PBEsol run on ThP (Fm-3m) finished: modulus of rigidity = 57 GPa, modulus of elasticity in tension = 147 GPa
PBEsol run on dizirconium silicide (I4/mcm, #140) finished: modulus of rigidity = 93 GPa, modulus of elasticity in tension = 226 GPa